Q: What does ωB97M-V/SMD//B3LYP-D4 with no outer waters give for aqueous [Hf(C2H4NO2)(OH)2(H2O)3]⁺ (pentagonal bipyramidal, singlet, ligand bound by 1 amine N and 1 carboxyl O; ligand, in any protonation state: glycinate)?
A: The Hf–O(carboxyl) Wiberg bond index is 0.53, the Wiberg bond index between Hf and the amine N of the ligand is 0.39, the WBI_min(Hf–OH) is 0.85, the largest Hf–hydroxide Wiberg bond order is 0.86, the lowest Hf–O(H2O) WBI is 0.32 and the Hf–H₂O Wiberg bond order (highest value) is 0.38.